Calculated properties

When AlHfPt (P-62m, #189) is calculated with rMGGAC (remark: doubtful: the cells may differ in a second way, such as a distortion that only some of them made, so their differences needn't come from the stated change), the density of electronic states g(E) within roughly 0.4 eV on either side of the Fermi level is 0.292 states/eV per atom.
We ran DFT-LDA on GeNi$_{5}$S$_{2}$ (I4/mmm, #139) and found that its density of electronic states g(E) within roughly 0.4 eV on either side of the Fermi level is 0.593 states/eV per atom.
When BiMg$_{6}$Sn$_{5}$ (Immm, #71) is calculated with HSE, the density of electronic states g(E) within roughly 0.4 eV on either side of the Fermi level is 0.392 states/eV per atom.
We ran N12 on a neutral vacant tantalum site in Rh$_{2}$Ta$_{3}$V$_{3}$ (R32, #155) (periodic cell with 32 atoms) and found that its density of electronic states g(E) within roughly 0.4 eV on either side of the Fermi level is 1.042 states/eV per atom.
We ran MS0 on zinc on the magnesium site in Ca$_{3}$MgSr (Pm-3m, #221) (substitution level 1/6) and found that its density of electronic states g(E) within roughly 0.4 eV on either side of the Fermi level is 0.963 states/eV per atom.
When tin on the niobium site in A15 GeNb$_{3}$ (Pm-3n, #223) (substitution level 1/24) is calculated with GGA-PBEsol, the density of electronic states g(E) within roughly 0.4 eV on either side of the Fermi level is 0.854 states/eV per atom.
We ran GGA-PBEsol on bismuth on the silicon site in Pd$_{7}$Si$_{2}$Sr$_{3}$ (C2/m, #12) (substitution level 1/6) and found that its density of electronic states g(E) within roughly 0.4 eV on either side of the Fermi level is 0.400 states/eV per atom.
We ran AM05 on Ta3Nb2C5 (Immm) and found that its density of electronic states g(E) within roughly 0.4 eV on either side of the Fermi level is 0.342 states/eV per atom.
We ran rev-vdW-DF2 on B2 TiRu (Pm-3m) and found that its density of electronic states g(E) within roughly 0.4 eV on either side of the Fermi level is 0.307 states/eV per atom.
We ran HSE on Ca$_{2}$Cu$_{11}$Ge$_{4}$Zn (I4/mmm, #139) and found that its density of electronic states g(E) within roughly 0.4 eV on either side of the Fermi level is 0.231 states/eV per atom.
When a neutral vacant carbon site in AlCNb (P4/nmm, #129) (periodic cell with 48 atoms) is calculated with optB88-vdW, the density of electronic states g(E) within roughly 0.4 eV on either side of the Fermi level is 0.457 states/eV per atom.
When a neutral vacant manganese site in Hf$_{3}$Ir$_{2}$Mn (P4/mmm, #123) (periodic cell with 24 atoms) is calculated with TM, the density of electronic states g(E) within roughly 0.4 eV on either side of the Fermi level is 0.517 states/eV per atom.
When a neutral vacant germanium site in Ge$_{2}$Mg$_{2}$Rh$_{3}$ (R-3m, #166) (periodic cell with 28 atoms) is calculated with GGA-PBEsol, the density of electronic states g(E) within roughly 0.4 eV on either side of the Fermi level is 0.455 states/eV per atom.
When Ge$_{2}$Sc (C2/c, #15) is calculated with HISS, the density of electronic states g(E) within roughly 0.4 eV on either side of the Fermi level is 0.299 states/eV per atom.
We ran r²SCAN on nickel on the platinum site (next to 6 Ag and 6 Pt) in Ag$_{2}$Pt$_{7}$ (P-31m, #162) (substitution level 1/21) and found that its density of electronic states g(E) within roughly 0.4 eV on either side of the Fermi level is 0.942 states/eV per atom, its electron spin polarization in an energy window around E$_{F}$ is -4.23 %, its total spin moment m$_{s}$ of the cell is 2.139 μB and its maximum atom-resolved spin moment is 1.231 μB.
We ran HSE on germanium on the silicon site (site 3 of 3) in 5H-AlCaSi (substitution level 1/20) and found that its density of electronic states g(E) within roughly 0.4 eV on either side of the Fermi level is 0.259 states/eV per atom.